1. Ge2 Nd1 Re2 in C2/m: DFT (r2SCAN) ρph(300 K) along the best-conducting direction (r2SCAN) 49.94 micro-ohm cm
2. Cu2Al2Te3S in C2: an optimally tuned hybrid with spin-orbit coupling calculated band-gap energy 2.31 eV